Simulation summary

According to PBEsol, the v_Ge (q = 0) defect in AgRhGeS4 (Imma) (28-atom cell, from the pure elements) (remark: doubtful) has a formation energy of 4.19 eV.
At the r2SCAN level, the Cu_Pt defect in B20 PtAl (P213) (1 in 16) shows a lattice constant a of 4.872 Å, a mean distance from the doped site to its 7 nearest neighbours of 2.628 Å and a change in volume per atom of -0.366 %.
According to OFR2, the O_N defect in Hf2ZrCN2 (C2/m) (1 in 10) (remark: doubtful: it includes the strain energy of another functional's geometry) has a substitution energy of -1.19 eV.
At the WC level, the In_Pd defect (12-fold site) in palladium nickel germanide (PdNi2Ge2) (P1) (1 in 6) (remark: doubtful: it includes the strain energy of another functional's geometry) shows a substitution energy of 1.64 eV.
At the HSE06 level, the Cu_Al defect in D0c Pt3Al (1 in 8) shows a density of states within about 0.4 eV of the Fermi level of 0.458 states/eV per atom.
At the sX-LDA level, a (11-20) slab of intermetallic ZnSn2Bi (R3m) (8.7 Å film) shows a work function of 4.27 eV.
According to WC, Sc3UCo6Ge2 (P3m1) (remark: doubtful: it includes the strain energy of another functional's geometry) has an energy of mixing from U2Co3Ge and Sc2Co3Ge in the P63/mmc structure of 28.32 meV/atom.
At the optPBE-vdW level, a neutral Cu vacancy (8-fold site) in TiCu5In2 (P4/mmm) (32-atom cell, from the pure elements) (remark: doubtful: it includes the strain energy of another functional's geometry) shows a formation energy of 0.27 eV.
At the r2SCAN level, a (10-10) slab of yttrium palladium aluminum silicide (Y3PdAl3Si2) (P-62m) (17.8 Å film) shows a mean distance to the nearest neighbour of 2.725 Å, a distance between the film's outermost nuclei of 16.78 Å and a shortest distance between two atoms of 2.599 Å.
At the LDA level, the v_Sn (q = 0) defect in SnGePbSi5 (Cm) (32-atom cell) shows a density of states within about 0.4 eV of the Fermi level of 0.262 states/eV per atom.
According to PBEsol, Ga4N3As (Cm) has a density of states within about 0.4 eV of the Fermi level of 0.069 states/eV per atom.
At the rVV10 level, a two-dimensional (2D) nanosheet of ZnPS3 (R-3) (2 layers) shows an electron affinity of 4.40 eV.
According to HSEsol, a two-dimensional (2D) nanosheet of SiS has a theoretical widest gap near the Fermi level of 0.922 eV and a theoretical gap between filled and empty levels of 0.922 eV.
At the PET-MAD-S 1.6 (machine-learned potential) level, Ge8SnSi (Cm) shows a volume of 23.8 Å³ per atom.
According to r2SCAN, magnesium manganese chloride (Mg2MnCl6) (C2/m) has a net magnetic moment of 0.56 μB per atom.
At the HSE06 level, a (010) slab of Cd3Se2Te (Fdd2) (19.8 Å film) shows a theoretical band gap of 1.75 eV.
At the HSE06 level, Al substituting for B in BaPt4B4 (I4/m) (1 in 12) shows a substitution energy of -0.61 eV.
At the SevenNet-l3i5+D3(BJ) (machine-learned potential) level, a sheet of MgB2F8 (C2/m) (2 layers) shows a cleavage energy of 0.16 J/m².
According to PBEsol, the v_Si (q = 0) defect in barium gallium silicide (BaGa2Si2) (Cmcm) (30-atom cell) has a density of states within about 0.4 eV of the Fermi level of 0.275 states/eV per atom.
At the HSE06 level, P substituting for Se in BaLaCuS2Se (Cmcm) (1 in 6) (remark: doubtful: a hybrid seldom loses a moment, so this one has probably kept a false state from its start) shows a theoretical widest gap near the Fermi level of 1.728 eV, a theoretical gap between filled and empty levels of 0.000 eV, a net spin moment of the cell of 0.000 μB and a largest spin moment on one atom of 0.000 μB.
At the HISS level, a (110) slab of yttrium iron fluoride (YFeF6) (Fm-3m) (8.7 Å film) (remark: doubtful: it includes the strain energy of another functional's geometry) shows a surface energy of 1.28 J/m².
At the HSEsol level, a two-dimensional (2D) nanosheet of H3OBr (R3m) (3 layers) shows a theoretical smallest direct gap of 5.285 eV.
At the WC level, a (100) slab of rubidium sodium oxide (RbNaO) (P4/nmm) (10.1 Å film) shows an electron affinity of 1.34 eV.
According to HSE06, SrZnSb2 (Pnma) has a theoretical band gap of 0.00 eV.
According to r2SCAN+rVV10, a neutral Al vacancy (site 2 of 3) in In4GaAl3N8 (Cm) (32-atom cell) (remark: doubtful: the cell, or its vacuum, may be too small for this result) has a theoretical widest gap near the Fermi level of 0.682 eV and a theoretical gap between filled and empty levels of 0.682 eV.
At the HSE06 level, a (110) slab of intermetallic ZrTaIr2 (P4/mmm) (8.4 Å film) shows a work function of 4.16 eV.
At the LDA level, MoOBr3Cl (P1) (remark: doubtful: it includes the strain energy of another functional's geometry) shows a formation energy of -1.32 eV per atom.
According to PET-OMat-S (machine-learned potential), intermetallic YNi3AlTl (Imma) has a volume of 16.4 Å³ per atom.
At the HSE06 level, a sheet of CaOBr shows a theoretical widest gap near the Fermi level of 4.912 eV and a theoretical gap between filled and empty levels of 4.912 eV.
At the r2SCAN level, the As_Se defect (site 3 of 10) in a sheet of hafnium tin platinum selenide (Hf2Sn2PtSe10) (10% As) shows a theoretical widest gap near the Fermi level of 0.425 eV and a theoretical gap between filled and empty levels of 0.000 eV.
At the rMGGAC level, SiS2 (P21/c) shows a mean electron effective mass of 0.57 electron masses.
At the PBEsol level, intermetallic CrRu3 (Imm2) shows a volume of 12.9 Å³ per atom.